Simulation summary

According to PET-MAD-S 1.6 (machine-learned potential), MgHg4Se5 in No. 119 has a V/N of 29 Å³/atom.
According to PET-MAD-S 1.6 (machine-learned potential), MoSiSb in P4/nmm has a V/N of 17 Å³/atom.
According to r2SCAN meta-GGA, CsK3H4 in No. 139 (pressurized to 4.5 GPa) has a V/N of 20 Å³/atom.
According to r2SCAN meta-GGA, Cu2CaGeTe4 in I-42m (-0.8% biaxial strain in the (100) plane) has a V/N of 30 Å³/atom.
At the Stillinger-Weber (force field) level, Cd5ZnS4Se2 in No. 8 shows a V/N of 25 Å³/atom.
According to r2SCAN meta-GGA, In4BiSb3 in No. 215 has a V/N of 36 Å³/atom.
According to GFN1-xTB (tight binding), Si2Ge3C in No. 44 (pressurized to 10 GPa) has a V/N of 18 Å³/atom.
At the r2SCAN+rVV10 level, CrNi3Zn2 in No. 123 shows a V/N of 11 Å³/atom.